First-principles data

harmonic transition-state theory on rev-vdW-DF2 run on CNC(CH3)NC + O → CNC(CH2)NC + OH reaction with all species adsorbed on Ru(0001) (remark: this method missed its lab check on barriers) finished: base-10 logarithm of the per-site forward rate constant in s⁻¹ at 200 °C and unit coverages = -2.2, base-10 logarithm of the per-site forward rate constant in s⁻¹ at 300 °C and unit coverages = 0.2, base-10 logarithm of the per-site forward rate constant in s⁻¹ at 400 °C and unit coverages = 1.9, log10 of the reverse rate coefficient in s⁻¹ per surface site at 300 °C, for unit coverages of the reacting species = 8.0
harmonic transition-state theory on optB88-vdW//rev-vdW-DF2 run on CH3C(CH2)CH2(a) → CH3C(CH)CH2(a) + H(a) on the Mo(110) facet (remark: the same calculation in rev-vdW-DF2 missed its lab check on barriers) finished: lg(k_fwd/s⁻¹) at 200 °C = 9.0, lg(k_fwd/s⁻¹) at 300 °C = 9.8, lg(k_fwd/s⁻¹) at 400 °C = 10.4, log10 of the reverse rate coefficient in s⁻¹ per surface site at 300 °C, for unit coverages of the reacting species = 5.7